At the r2SCAN level, titanium (space group P63/mmc) (tensile loading in the [2-1-10] direction, uniaxial stress state) (remark: in r2SCAN the structure is unstable, or nearly so, even before it's strained) shows a bond length d of the most stretched Ti–Ti pair at a tensile strain of 0% of 2.936 Å, a bond length d of the most stretched Ti–Ti pair at a tensile strain of 1% of 2.965 Å, a bond length d of the most stretched Ti–Ti pair at a tensile strain of 2.5% of 3.009 Å, a bond length d of the most stretched Ti–Ti pair at a tensile strain of 5% of 3.083 Å, a bond length d of the most stretched Ti–Ti pair at a tensile strain of 6.2% of 3.119 Å and a bond length d of the most stretched Ti–Ti pair at a tensile strain of 7.5% of 3.156 Å.